r²SCAN gives a neutral Ti-on-Ta antisite in TiTaAl6 (Cmmm) (32-atom cell) an average displacement of first-nearest-neighbor atoms away from the defect site of -0.008 Å and a largest displacement of a host atom of 0.017 Å.